Calculated properties

Formula, Symmetry, Functional, Remark, Bulk modulus [GPa], experimental value
Mg4HgO5, C2/m, PBEsol, -, 149, -
Zr4NiRu, I422, HSE06, -, 130, -
Ba6Bi2SbBr3, C2/m, PBEsol, -, 22, -
NbWTiC3, P3m1, PBEsol, -, 217, -
Li3PSe4, P-43m, PET-OMAD-S (machine-learned potential), -, 9, -
Ti2MoRu, Fm-3m, LDA, -, 223, -
WZr2TiN4, Pmm2, PBEsol, -, 299, -
LiRuBi2O6, R3, SevenNet-l3i5 (machine-learned potential), not the ground state, 49, -
WMoRuPt, Pmmm, PET-MAD-S 1.6 (machine-learned potential), -, 287, -
MgSiO3 post-perovskite, Cmcm, PET-OMAD-S (machine-learned potential), -, 211, "bulk modulus 205.4 GPa (post-perovskite, zero-pressure value from equation-of-state fit to high-pressure data, laser-heated diamond anvil cell)"
In2Al3Sb5, I-4m2, r²SCAN, -, 51, -
RhAg2Ga, P4/mmm, PET-MAD-S 1.6 (machine-learned potential), -, 128, -
SnGe2SiSe8, P-4, PBEsol, -, 18, -
CsRb3Se2, P-4m2, PBEsol, -, 15, -
BeZnGe2As4, I-4, SevenNet-l3i5+D3(BJ) (machine-learned potential), -, 74, -
Hf2TaVC4, Cmmm, PBEsol, -, 278, -
Ta4ZnC2P, P-6m2, MACE-MPA-0 (machine-learned potential), -, 227, -
WAs2 (tungsten diarsenide), P-6m2, HSE06, -, 128, -
Mg2Zn3O5, Imm2, PBEsol, -, 134, -
Zn2Sc6O, Fm-3m, PBEsol, -, 82, -
K2WO2F4, C2/m, PET-MAD-S 1.6 (machine-learned potential), -, 33, -
LaZrCo2, P4/mmm, MACE-MPA-0 (machine-learned potential), -, 99, -
ScNiPdIn, F-43m, PBEsol, -, 135, -
PbSi4C2Ge3, Imm2, PBEsol, -, 89, -